Calculated properties

HSE06 on r²SCAN geometries run on amorphous form of InGaZnO4, In atom (bonded to 5 O at 2.07 to 2.26 Å), defect-free, melt-quenched sample 7 (remark: such values missed their lab check, which had only other elements; a learned potential made the glass) finished: ¹¹⁵In quadrupolar coupling constant C_Q = -181 MHz